Crystal	Symmetry	Case	Functional	Remark	Result
TiN	Fm-3m	triangular-microfaceted close-packed step (B step) between N-terminated (111) terraces, unreconstructed, one layer high, from the vicinal (332) surface with terraces 13.8 Å wide, lowest-energy edge termination in PBEsol at midway chemical potentials, whose least coordinated atom is N with 3 neighbours, with 0.67 fewer N atoms per period than the crystal and its terraces would have, for the Ti atom with 4 neighbours within 2.53 Å	PBEsol	-	outward displacement from the bulk site (normal to the vicinal surface) -0.27 Å; mean change in its bond lengths from the bulk -6.8 %; centre of its occupied d states (relative to the Fermi level) -3.43 eV
the gas-phase reaction TeHBr → Te + HBr	-	-	PBE0-D3(BJ)	not checked against measurements; spin-orbit coupling is treated only roughly	reaction enthalpy at 298 K 122.9 kJ/mol; reaction entropy at 298 K and 1 bar 97 J/(mol K)